FeBeB2 (Amm2); PBEsol; formation energy from the elements -0.23 eV atom⁻¹